Compound & Space group & Case & Functional & Remark & Result \\
\hline
In$_{5}$AlP$_{3}$Sb$_{3}$ & Cm & substitutional Bi impurity at the Sb site (next to 4 In), 1 of 9 replaced & r²SCAN & - & lattice constant a 14.44 Å; cell length b 4.371 Å; unit-cell parameter c 12.34 Å; average bond length at the dopant site (4 nearest neighbors) 2.828 Å; change in average atomic volume 0.486 % \\
YB & Cmcm & (100) surface, 7.0 Å film & r2SCAN+D3(BJ) & - & D(E) averaged from about 0.2 eV below to about 0.2 eV above E$_{F}$ 0.616 states/eV per atom \\
TaRh$_{3}$ & P6$_{3}$/mmc & (10$\bar{1}$0) face, film thickness 9.5 Å & HSE06 & doubtful: it includes the strain energy of another functional's geometry & surface energy γ 2.9 J m-2 \\
Fe3IrSi4 & R3 & - & r²SCAN & - & D(E) averaged from about 0.4 eV below to about 0.4 eV above E$_{F}$ 0.489 states/eV per atom; spin polarisation near the Fermi level -58.02 %; maximum site-projected spin moment 1.250 μ_B \\
Zr$_{4}$GaSi & P4/mcc & (101) face, film thickness 8.3 Å & r2SCAN+SOC & - & D(E) averaged from about 0.2 eV below to about 0.2 eV above E$_{F}$ 0.876 states/eV per atom \\
CoPt$_{3}$Ni$_{2}$ & Cmmm & - & PET-OMat-S (machine-learned potential) & without LO-TO splitting & maximum zone-center phonon frequency (no LO-TO splitting) 236 cm^-1 \\
Zr$_{3}$Pt$_{4}$Sb$_{4}$ & I$\bar{4}$2m & neutral vacant Zr site (site 1 of 2), pure-element reservoirs, 33-atom supercell & r²SCAN & - & ΔE$_{f}$ 5.0 eV \\
Rb$_{2}$NaHgF$_{6}$ & Fm$\bar{3}$m & - & GGA-PBEsol & - & D(E) averaged from about 0.4 eV below to about 0.4 eV above E$_{F}$ 0.501 states/eV per atom \\
Fe$_{3}$CoSn$_{4}$ & Im$\bar{3}$m & - & WC & not the ground state & magnetic moment per atom 0.2 μB/atom \\
YPdAs & Pnma & - & GGA-PBEsol & - & atomic volume 19 Å³/atom \\
MgCoB & P4/nmm & (101) face, film thickness 11.9 Å & HSE06 & - & calculated VBM–CBM gap 0.0 eV \\
Zr2Nb3TaGe4 & Pm & - & LDA & doubtful: it includes the strain energy of another functional's geometry & ΔE$_{f}$ -0.6 eV atom⁻¹ \\
CsNa2H3 & Immm & - & LDA & - & electron effective mass m* 0.44 m_e \\
Zr$_{2}$TaC$_{2}$N & P3m1 & - & HSE06 & doubtful: it includes the strain energy of another functional's geometry & ΔE$_{f}$ -1.2 eV atom⁻¹ \\
ordered Sr$_{0.5}$Ca$_{0.5}$Si$_{2}$ & P$\bar{3}$m1 & (11$\bar{2}$0) face, film thickness 5.9 Å & BEEF-vdW & doubtful & D(E) averaged from about 0.2 eV below to about 0.2 eV above E$_{F}$ 0.405 states/eV per atom \\
HfSn$_{2}$S$_{3}$Se$_{3}$ & R3 & 2D form, layer count 2 & HSE06+D3 & doubtful & valence band maximum below the vacuum level 6.5 eV \\
ordered In$_{0.2}$Ga$_{0.8}$As$_{0.2}$Sb$_{0.8}$ & Cm & neutral vacant Ga site (site 4 of 4), pure-element reservoirs, 30-atom supercell & N12 & doubtful: it includes the strain energy of another functional's geometry & ΔE$_{f}$ 2.2 eV \\
NiSbTe & P2$_{1}$3 & - & GGA-PBEsol & - & ΔE$_{f}$ -0.3 eV atom⁻¹ \\
NiZrGeAs & P4/nmm & (100) face, film thickness 7.4 Å & r2SCAN+rVV10 & - & surface energy γ 1.8 J m-2 \\
ordered TiTa$_{0.5}$Nb$_{1.5}$Mn$_{3}$ & I4mm & - & GGA-PBEsol & - & D(E) averaged from about 0.4 eV below to about 0.4 eV above E$_{F}$ 0.690 states/eV per atom; spin polarisation near the Fermi level -6.81 %; alloy formation enthalpy from the P4/mmm parent compounds TiNb$_{2}$Mn$_{3}$ and TiTa$_{2}$Mn$_{3}$ 0.125 meV/atom \\
Pt$_{2}$Cu & Cmcm & (010) face, film thickness 11.5 Å & r²SCAN & - & E$_{vac}$ − E$_{F}$ 5.4 eV \\
CrAs$_{2}$ & Pnn2 & - & r2SCAN+rVV10 & - & maximum site-projected spin moment 2.669 μ_B \\
Ba2TiRuO6 & P4/mmm & P substituting for O (next to 2 Ru), 1 in 18 & GGA-PBEsol & - & D(E) averaged from about 0.4 eV below to about 0.4 eV above E$_{F}$ 0.282 states/eV per atom \\
Ga2PSb & C2/m & (010) surface, 3.7 Å film & GGA-PBEsol & - & surface energy γ 0.6 J m-2 \\
Sr2OsH6 & Fm-3m & Na substituting for Sr, 1 in 8 & SOGGA & - & M$_{tot}$ per cell 1 μ_B; maximum site-projected spin moment 0.232 μ_B \\
MnNiSn & P63/mmc & - & PBEsol+DMFT & - & maximum long-time d-shell magnetic moment in the paramagnetic phase 3.411 μ_B; max. instantaneous d moment 3.578 μ_B \\
In3Al2N3P2 & Cm & Pb substituting for In (site 2 of 3), 1 in 9 & HSE06 & doubtful: it includes the strain energy of another functional's geometry & ΔE$_{sub}$ 2.2 eV \\
NaBiHf2O6 & C2/m & - & GGA-PBEsol & - & calculated largest energy gap near the Fermi level 3.280 eV; calculated energy gap between occupied and unoccupied states 3.280 eV \\
V4Rh & C2/m & (010) surface, 8.3 Å film & r²SCAN & - & mean nearest-neighbour distance 2.458 Å; film thickness (nucleus to nucleus) 6.156 Å; shortest interatomic distance 2.444 Å \\
BaMg2Ge2 & I4/mmm & (100) surface, 6.9 Å film & rVV10 & - & surface energy γ 0.9 J m-2 \\
Au$_{2}$Zn$_{2}$In & P4/mbm & (100) face, film thickness 11.7 Å & PBEsol+SOC & - & E$_{vac}$ − E$_{F}$ 4.6 eV \\
Mg2Cd3SeTe4 & R3m & - & HSE06 & - & atomic volume 33 Å³/atom \\